Computed values

Calculations on cubic CdLi3 [No. 225] with DFT (PBE) yield a mean density of states in a window of roughly ±0.2 eV centred on E_F of 0.441 states/eV per atom and an average band velocity magnitude at E_F of 7.897 10⁵ m/s.